Simulation summary

## Al7IrPd8 (P1), close pair
r2SCAN+SOC results
remark: doubtful: the average over energy may be far from the value at the Fermi level itself, and can even change the other way
N(E) within ~0.4 eV of E_F: 0.345 states/eV per atom